Computed values

Task: estimate the r2SCAN result for zirconium tin oxide (ZrSn$_2$O$_6$) (Pnnm) (temperature: 300).
Answer: κ$_L$ along c at 300 K (r2SCAN-BTE) 37.55 W m-1 K-1

Q: What does r2SCAN give for Na$_2$Cu$_4$TiWTe$_8$ (I$\bar{4}$m2)?
A: The formation energy from the elements is -0.41 eV per atom.